## SrAu4Sb in F-43m
r2SCAN results
mean Bader charge on strontium atoms: 1.45 e
mean Bader charge on gold atoms: -0.34 e
mean Bader charge on antimony atoms: -0.09 e

## Cs3Cu2NpCl9 in C2/m
r²SCAN+rVV10 results
magnitude of the Cu spin magnetic moment with spin-orbit coupling: 0.18 μ_B
magnitude of the Np spin magnetic moment with spin-orbit coupling: 3.15 μ_B

## MgAl10O16 in R3m
GW (G₀W₀@r²SCAN) results
computed electronic band gap: 8.17 eV

## Zn2VN3 in Cmc21
r²SCAN shifted to the HSE06 gap results
n_a(589 nm): 3.12
n_b(589 nm): 2.88
c-axis refractive index at 589 nm: 2.89

## La5Sn2O12 in C2/m
r2SCAN results
total spin moment (SOC included): 0.98 μB per formula unit

## CsBaPuCl6 in P-31c
r²SCAN+rVV10 results
density-of-states mass of conduction electrons: 18 m₀
conduction-band effective DOS at room temperature: 1.9e+21 cm^-3
energy offset of the next same-spin conduction band: 0.00 eV
separation between E_c↑ and E_c↓: 1.64 eV
hole DOS effective mass: 23 m₀
effective density of states for holes at room temperature: 2.7e+21 cm^-3

## Y2SnSi2 in P4/mbm
r2SCAN results
interband contribution to ε_2 at 3 eV: 19
interband contribution to ε_2 at 5 eV: 9.7

## Y2Al3Sn4 in Cmce
r2SCAN results
modulus of elasticity in shear: 28.7 GPa
tensile modulus: 75.2 GPa
Poisson's ratio σ: 0.31
mass density: 5.78 g/cm3
B: 66.0 GPa
universal anisotropic index: 0.45

## SrMn2V2O8 in I4_1cd
r²SCAN+U results
Mn 3d PDOS per atom integrated over occupied states: 5.1
band center ε_3d − E_VBM of occupied Mn states: -2.42 eV
V 3d PDOS per atom integrated over occupied states: 2.9
band center ε_3d − E_VBM of occupied V states: -4.41 eV
O 2p PDOS per atom integrated over occupied states: 5.0
band center ε_2p − E_VBM of occupied O states: -3.60 eV

## RaSr2Mn2Si4O14 in C2
r²SCAN+U results
modulus of elasticity in shear: 43.6 GPa
tensile modulus: 115 GPa
Poisson's ratio σ: 0.32
mass density: 4.71 g/cm3
B: 104 GPa
universal anisotropic index: 2.1

## MgZr4O9 in C2/m
r2SCAN results
average volume of magnesium atoms by Bader partitioning: 5.4 Å^3
average volume of zirconium atoms by Bader partitioning: 10.0 Å^3
average volume of oxygen atoms by Bader partitioning: 13.3 Å^3

## HfAg2Zn in Fm-3m
r2SCAN results
remark: metallic, and in good metals electrons carry most of the heat
Wiedemann–Franz electronic thermal conductivity at room temperature: 28 W/(m K)
bulk/shear modulus ratio: 5.17
longitudinal speed of sound: 3.81 km/s
shear sound velocity: 1.49 km/s
Debye velocity: 1.69 km/s
Θ_D: 195 K
minimum phonon thermal conductivity: 0.57 W/(m K)

## Cs2RbNpO5 in Immm
r²SCAN shifted to the HSE06 gap results
refractive index in the long-wavelength limit: 1.87
clamped-ion dielectric permittivity ε(∞): 3.49
refractive index at 589 nm: 1.92
long-wavelength Δn: 0.041
birefringence at 589 nm: 0.035
Abbe's number: 21

## Mg6ZnCoO8 in P4/mmm
r²SCAN+U results
slope of E_g versus pressure: -9.1 meV/GPa
computed hydrostatic deformation potential of the gap (dE_g/dlnV): 1.57 eV
normalized volume derivative of the magnetic moment, (V/M)(dM/dV): 0.07
B: 173 GPa

## C10H10N2O2S in Cc
r²SCAN+rVV10 results
splitting of the top two valence bands: 0.11 eV

## GeH4 in P2_12_12_1
r²SCAN+rVV10 shifted to the HSE06 gap results
refractive index in the long-wavelength limit: 1.62
clamped-ion dielectric permittivity ε(∞): 2.61
refractive index at 589 nm: 1.64
long-wavelength Δn: 0.010
birefringence at 589 nm: 0.011
Abbe's number: 39

## C14H18BrF2NO3 in P2_1
r²SCAN+rVV10 results
nearest-neighbour bond length d(H–N): 1.02 Å
nearest-neighbour bond length d(C–H): 1.08 Å
nearest-neighbour bond length d(C–O): 1.23 Å
nearest-neighbour bond length d(C–F): 1.34 Å
shortest C–C bond length: 1.38 Å
nearest-neighbour bond length d(C–Br): 1.89 Å

## ScCu4Si2 in P4_2/mnm
r2SCAN results
size of the Cu NMR quadrupolar coupling C_Q: 4.40 MHz
maximum copper nuclear quadrupole resonance (NQR) frequency: 2.26 MHz
silicon electric field gradient (V_zz): 1.52 ×10²¹ V/m²
η_Q(Si): 0.81

## HfZrO4 in I4_1md
HSE06 results
computed E_g^dir: 5.44 eV
computed band gap with SOC: 5.44 eV
computed SOC-corrected minimum direct gap: 5.44 eV

## Bi(TeO3)I in P2_1/c
r²SCAN+rVV10 results
nearest-neighbour bond length d(Te–O): 1.88 Å
nearest-neighbour bond length d(Bi–O): 2.28 Å
nearest-neighbour bond length d(Bi–I): 3.12 Å

## TaS3 in P2_1/m
r²SCAN+rVV10 results
hole mass 2° off the ab-plane normal: 0.55 m₀
hole eff. mass (b direction): 1.0 m₀
valence-band hole effective mass at an angle of 2° to a: 2.2 m₀

## RbLiPuS3 in Cmcm
HSE06 results
computed electronic band gap: 1.57 eV

## KMn6(P3O10)(P2O7)2 in P2_1/m
r²SCAN+U results
average volume of potassium atoms by Bader partitioning: 19.6 Å^3
average volume of manganese atoms by Bader partitioning: 10.4 Å^3
average volume of phosphorus atoms by Bader partitioning: 2.8 Å^3
average volume of oxygen atoms by Bader partitioning: 14.6 Å^3

## AgRhF7 in Pnma
r2SCAN results
density-of-states mass of conduction electrons: 20 m₀
conduction-band effective DOS at room temperature: 2.2e+21 cm^-3
energy offset of the next same-spin conduction band: 0.00 eV
effective mass of a hole (m*_h): 3.9 m₀
hole DOS effective mass: 3.3 m₀
effective density of states for holes at room temperature: 1.5e+20 cm^-3